Compound	System	Theory	Remark	Defect passivation energy, H2 molecule reference, mid-gap Fermi level of amorphous InGaZnO4 (negative = energy released) [eV]
C on O's site with added H near the interface of amorphous Al2O3 on amorphous InGaZnO4	3.5 Å into the amorphous InGaZnO4 from interface 2	hybrid DFT (HSE06)	one site in one model; includes a wider rearrangement of the stack; an unsure charge correction; the passivant doesn't stay bonded at the defect; not checked against measurements	-1.30